Compound & Symmetry & Case & Theory & Remark & Result \\
\hline
Nb2Sn2S5Se3 & Cm, no. 8 & - & r2SCAN+rVV10 & doubtful: the average over energy may be far from the value at the Fermi level itself, and can even change the other way & density of states within about 0.4 eV of the Fermi level 0.342 states/eV per atom \\
La2Sb & I4/mmm, no. 139 & neutral interstitial H atom, 30-atom cell, Sb-rich & DFT-PBEsol & - & formation energy -0.85 eV \\
KSbS2 & C2/c, no. 15 & neutral S antisite on the Sb site, 32-atom cell, from the pure elements & PET-OMat-S (machine-learned potential) & - & formation energy 1.76 eV \\
willemite-II silicon nitride & - & C dopant on a N site, 12.5% C & DFT-PBE & - & lattice constant a 6.559 Å; mean distance from the doped site to its 3 nearest neighbours 1.830 Å; change in volume per atom 2.252 % \\
arsenopyrite iron sulfarsenide & - & (0 1 0) surface, 11.2 Å film & DFT-PBE & doubtful & electron affinity 4.67 eV \\
CuNbO3 & R-3c & - & DFT-PBE & - & formation energy -1.88 eV/atom \\
Ga4SbAs2P & P-42m, no. 111 & - & PET-OMat-S (machine-learned potential) & - & formation energy -0.27 eV/atom \\
KRbSr2Cl6 & Cmmm, no. 65 & - & DFT (r2SCAN) & - & electron effective mass 0.46 m_e \\
Co2RuNi2Si10 & Imm2 & - & r2SCAN+rVV10 & - & calculated band gap 0.00 eV \\
YAl2N3 & Cmc21 & (110) surface, 5.0 Å film & DFT-PBEsol & - & calculated smallest direct gap 1.759 eV \\
PtPdSi2 & Pmn2_1, no. 31 & (1 0 0) surface, 3.6 Å film & vdW-DF-cx & - & density of states within about 0.4 eV of the Fermi level 0.576 states/eV per atom \\
InGaSe2 & P4/nbm & - & DFT-PBEsol & - & highest zone-centre vibration of the computed cell 244.6 cm⁻¹ \\
CsCl-type RuTi & - & (1 1 0) surface, 6.5 Å film & DFT-PBE & - & surface energy 2.58 J/m2 \\
Zr2Pt2GeSi & R3m, no. 160 & (11-20) surface, 8.7 Å film & HSE06@PBE & doubtful: the step to a band edge, which was taken from another method's bands, may not hold here & electron affinity 3.71 eV \\
RhCuAl4 & I422, no. 97 & - & DFT-PBE & doubtful & density of states within about 0.2 eV of the Fermi level 0.386 states/eV per atom \\
Mo4SOSe3Te3 & Pm & - & rev-vdW-DF2 & - & formation energy -0.57 eV/atom \\
CuS2 & Pa-3 & Se substituting for S, 12.5% Se & DFT-PBEsol & - & density of states within about 0.4 eV of the Fermi level 0.520 states/eV per atom \\
Hf2ZrC3 & Immm & (001) surface, 19.8 Å film & optB88-vdW & - & work function 3.93 eV \\
NiFe & R-3m, no. 166 & Al dopant on a Ni site, 1 in 16 & MACE-MPA-0 (machine-learned potential) & - & substitution energy -0.97 eV \\
PdNiGe2 & Pmn2_1, no. 31 & (1 0 0) surface, 7.0 Å film & DFT-PBEsol & - & work function 4.62 eV \\
Nb2VN3 & Pmn21 & (100) surface, 4.4 Å film & DFT-PBE & - & work function 3.88 eV \\
InAuSb2 & P3m1, no. 156 & (11-20) surface, 4.3 Å film & DFT-PBEsol & - & mean distance to the nearest neighbour 2.662 Å; distance between the film's outermost nuclei 3.487 Å; shortest distance between two atoms 2.618 Å \\
HfSn3O8 & Pmmm, no. 47 & neutral vacancy on the Sn sublattice (site 3 of 3), 24-atom cell, from the pure elements & SevenNet-0 (machine-learned potential) & - & formation energy 11.41 eV \\
GeSiO4 & Cmmm, no. 65 & neutral vacancy on the Si sublattice, 24-atom cell & PBE+D3(BJ) & doubtful: the moment doesn't fit the electron count, so bands are partly filled on this k-mesh & net spin moment of the cell 3.663 μB; largest spin moment on one atom 0.312 μB \\
AuGe2 & - & (311) film, about 8 Å thick, with Al for the outermost Ge & DFT-PBEsol & - & mean distance to the nearest neighbour 2.582 Å; height between the outermost atoms 5.849 Å; distance from a replaced site to the nearest atom of the rest of the film 2.583 Å \\
SnCdSSe & R3m, no. 160 & nanosheet, 2 layers & HSE06@PBE & doubtful & electron affinity 4.32 eV \\
MnRh & - & (110)-oriented film, about 8 Å thick, with Fe for the outermost Mn & revPBE & - & density of states within about 0.2 eV of the Fermi level 1.032 states/eV per atom; spin polarisation near the Fermi level 26.43 %; largest spin moment on one atom 3.260 μB \\
CoCuAl2 & P4/mmm, no. 123 & (1 1 0) surface, 6.1 Å film & DFT (LDA) & doubtful: it includes the strain energy of another functional's geometry & surface energy 2.10 J/m2 \\
ScIn3O6 & R3, no. 146 & - & DFT-PBEsol & - & elastic constant C13 117.0 GPa; elastic constant C33 219.2 GPa; elastic constant C44 65.68 GPa \\
AgCu7PbN3 & Cm, no. 8 & close pair & DFT-PBEsol & - & calculated gap between filled and empty levels 0.000 eV \\
Hf2SnS3Se3 & Cm, no. 8 & - & PBE0@PBE & - & calculated smallest direct gap 2.274 eV \\
Si5C & I-4m2, no. 119 & (1 0 0) surface, 3.6 Å film, hydrogen-capped & MACE-MPA-0 (machine-learned potential) & - & surface energy relative to the bulk and H2 molecules -0.310 J/m² \\